Computed values

With DFT-r2SCAN, we obtain for GaHfTa2N2 in P63/mmc a DOS(E_F) of 0.40 per eV per atom.
Calculations on Sc1 Sr1 Zn4 in P6/mmm, hexagonal with DFT-r2SCAN yield a DOS(E_F) of 0.45 per eV per atom.
With DFT-r2SCAN, we obtain for Ag4 Ca1 La1 Si4 in P4/mmm, tetragonal a DOS(E_F) of 0.26 per eV per atom.
Calculations on Ti2AlSi2 in P4/mbm with DFT-r2SCAN yield a DOS(E_F) of 0.51 per eV per atom.
Calculations on Al3 Ge2 La3 Ni1 in P-62m, hexagonal with DFT-r2SCAN yield a DOS(E_F) of 0.45 per eV per atom.
With DFT-r2SCAN, we obtain for Au1 In1 Tm1 in P-62m, hexagonal a DOS(E_F) of 0.31 per eV per atom.
With r²SCAN+U+rVV10, we obtain for Br8 Fe2 Fr1 in C2/m, monoclinic a DOS(E_F) of 0.12 per eV per atom.
Calculations on O1 Sc6 Y2 in I4/mmm, tetragonal with DFT-r2SCAN yield a DOS(E_F) of 1.21 per eV per atom.
With DFT-r2SCAN, we obtain for Ca3 Mg7 Sn4 in C2/m, monoclinic a DOS(E_F) of 0.31 per eV per atom.
Calculations on Ba1 O6 Pd1 Ru1 in P312, trigonal with DFT-r2SCAN yield a DOS(E_F) of 0.31 per eV per atom.
With DFT-r2SCAN, we obtain for Ir3 Rh1 in Cmmm, orthorhombic a DOS(E_F) of 0.96 per eV per atom.
With r²SCAN+rVV10, we obtain for antiperovskite Sr3PbO in Pm-3m a DOS(E_F) of 0.003 per eV per atom.